| Formula | Symmetry | Functional | Volume per atom [Å³/atom] |
|---|---|---|---|
| Ag2S2Se2SnZn | Fmm2, No. 42 | PET-OMat-S (machine-learned potential) | 25.3 |